First-principles data

According to PBE, MgZn4S5 (space group R3m) has a harmonic average of the effective mass of holes over crystal directions of 0.449 m_0. According to vdW-DF, Hf2ZrTi2O10 (space group R3m) has a harmonic average of the effective mass of holes over crystal directions of 0.776 m_0.